## PtRaH3 (space group C2/c, #15), (11-1) facet
r2SCAN+rVV10 results
specific surface energy: 0.49 J m-2

## PtTiSi (space group F-43m, #216), (110) facet
r2SCAN+rVV10 results
specific surface energy: 2.52 J m-2

## In3Mg3Pb3Na2KSe12 (space group I222, #23), (100) facet
r2SCAN meta-GGA results
specific surface energy: 0.24 J m-2

## AlGa2Fe (space group P-421m, #113), (111) facet, no spin
r2SCAN meta-GGA results
remark: may be polar
specific surface energy: 1.55 J m-2

## IrSiSe3 (space group P-31m, #162), (0001) facet
r2SCAN+rVV10 results
specific surface energy: 0.14 J m-2

## CoNiPt (space group Cmcm), (010) surface
r2SCAN meta-GGA results
specific surface energy: 2.05 J m-2

## delta-zirconium(II) hydride (space group Fm-3m, #225), (331) facet
r2SCAN meta-GGA results
specific surface energy: 1.53 J m-2

## TaAuAg2S4 (space group Pmn21, #31), (010) facet
r2SCAN+rVV10 results
specific surface energy: 0.35 J m-2

## NbTlI3Br2Cl (space group Cc, #9), (110) facet
r2SCAN+rVV10 results
remark: may be polar
specific surface energy: 0.19 J m-2

## SiSe (space group Cmc21), (021) surface
r2SCAN+D4 results
remark: may be polar
specific surface energy: 0.18 J m-2

## SrLaNb2O3N3 (space group P1), (001) surface
r2SCAN meta-GGA results
specific surface energy: 1.23 J m-2

## IrZnGa2 (space group P42/mnm), (100) surface
r2SCAN meta-GGA results
specific surface energy: 1.32 J m-2

## ErWB4 (space group Cmmm), (221) surface
r2SCAN meta-GGA results
specific surface energy: 2.48 J m-2

## Ta13Nb2 (space group P42/mnm), (301) surface
DFT (PBEsol) results
specific surface energy: 2.84 J m-2

## ScYLiNaSeS3 (space group R-3m, #166), (0001) facet
r2SCAN meta-GGA results
remark: may be polar
specific surface energy: 1.20 J m-2

## Mo3Ta (space group P4/mmm, #123), (212) facet
r2SCAN meta-GGA results
specific surface energy: 3.22 J m-2